First-principles data

According to r²SCAN, Sr2LaAl9 in #166 has a resistivity times mean free path along worst axis of 23.7 ×10⁻¹⁶ Ω m². At the r²SCAN+SOC level, CaTaO2N in #140 shows a valence spin splitting of 0.00 meV, a valence spin splitting coefficient α of 0.00 eV Å, a conduction spin splitting of 0.00 meV and a conduction spin splitting coefficient α of 0.00 eV Å. At the r²SCAN level, LaMnGe3 in I4mm shows a shear modulus of 36.7 GPa, a Young's modulus of 94.2 GPa, a Poisson ratio of 0.28, a density of 6.78 g/cm³, a hydrostatic bulk modulus of 71.9 GPa and a universal anisotropy index of 0.03. At the r²SCAN level, Ni6AlSi in #123 (remark: metallic, and in good metals electrons carry most of the heat) shows a bulk over shear modulus of 1.96, a longitudinal sound speed of 6.84 km/s, a transverse sound speed of 3.77 km/s, a mean sound speed of 4.20 km/s, a Debye temperature of 568 K and a minimum lattice thermal conductivity of 1.6 W/(m K).